## monoclinic C4Hf5Ta (#12)
DFT (r2SCAN) results
formation energy per atom: -0.8 eV atom⁻¹

## monoclinic F5MgSb (#14)
DFT (r2SCAN) results
formation energy per atom: -3.0 eV atom⁻¹

## orthorhombic BeS3Zn2 (#36)
hybrid DFT (HSE06) results
formation energy per atom: -1.0 eV atom⁻¹

## rhombohedral As3Sn (#166)
DFT (r2SCAN) results
formation energy per atom: 0.0 eV atom⁻¹

## YBiO4 (P21/c)
HSE06+D3 results
formation energy per atom: -2.1 eV atom⁻¹

## Na3AlTe3 (Cmc21)
r2SCAN+rVV10 results
formation energy per atom: -0.9 eV atom⁻¹

## orthorhombic CuLi2Mg2Rb3S5TeZn (#44)
r2SCAN+rVV10 results
formation energy per atom: -1.3 eV atom⁻¹

## trigonal C2Sn2Ti2V (#164)
DFT (r2SCAN) results
formation energy per atom: -0.6 eV atom⁻¹

## monoclinic CaCu2O4Ti (#15)
hybrid DFT (HSE06) results
formation energy per atom: -2.2 eV atom⁻¹

## Cu3Cd2Al (P4132)
DFT (r2SCAN) results
formation energy per atom: -0.1 eV atom⁻¹

## orthorhombic Al2LuO6Y (#31)
DFT (r2SCAN) results
formation energy per atom: -3.6 eV atom⁻¹

## tetragonal AgBHg2Se4 (#82)
r2SCAN+rVV10 results
formation energy per atom: -0.2 eV atom⁻¹